Calculated properties

Within a mean-field microkinetic model on RPBE//rev-vdW-DF2 (worse than guessing on published processes), thermal ALD W on W(110), pulse sequence WCl<sub>5</sub> → 1,3-cyclohexadiene (doses: 10 Pa for 2 s then 100 Pa for 10 s, with 5 s purges, chd: 1,3-cyclohexadiene) (remark: this model missed its lab check; no growth of W; that may be false, as this functional puts deposition too far uphill) is found to have a net GPC (W, 100 °C) of 0.00 atoms/nm², a net GPC (W, 200 °C) of 0.00 atoms/nm² and a net GPC (W, 300 °C) of 0.00 atoms/nm².